Computed values

r2SCAN meta-GGA predicts that La5Pt6 in Cmmm has an average volume of lanthanum atoms by Bader partitioning of 21.5 Å^3 and an average volume of platinum atoms by Bader partitioning of 27.5 Å^3.
r2SCAN meta-GGA predicts that Li4P2O7 in P-1 has a bandgap pressure coefficient αP of 79.0 meV/GPa, a theoretical slope of Eg versus the natural logarithm of volume of -4.46 eV, a theoretical slope of the minimum direct gap vs. ln(V/V0) of -4.39 eV and a K of 56.5 GPa.